First-principles data

At the ωB97M-V//ωB97X-D3(BJ) level, the gas-phase dissociative electron attachment e⁻ + MoClBr → MoBr + Cl⁻ (remark: not checked against measurements) shows a thermochemical threshold energy at 0 K of 0.31 eV.
According to r²SCAN on r²SCAN+rVV10 geometries, a Pt atom (bonded to 4 C, and to Si of the surface) of intact adsorbed Pt(MeCp)Me3 on clean Si(100)-p(2×2) with buckled dimers (surface concentration Γ = 0.85 nm⁻²) (remark: partly dissociated, with a bond stretched by over 18%; at best metastable, as a reacted form is lower; less sure, as electrons probably drifted into a level that the hole pulls down) has a Bader charge of Pt (with the core hole, counting its charge) of 0.19 e and an adsorbate's gain of Bader electrons with the core hole (which overstates the charge transfer) of 0.45.